Computed values

Task: estimate the HSE06+SOC result for the InGaSb (In content 43.75%)/In0.1875Al0.3125Ga0.5Sb heterojunction, coherently strained to (001)-oriented In0.375Al0.625Sb.
Answer: electron barrier from the first layer into the second 0.342 eV, hole barrier from the first layer into the second 0.0915 eV, theoretical first layer's gap 0.227 eV and theoretical second layer's gap 0.660 eV

Task: estimate the r2SCAN+rVV10 result for the 2D heterostructure CaFI/WSe2.
Answer: binding energy 12.7 meV/Å², spacing 3.70 Å and interface dipole -0.0512 eV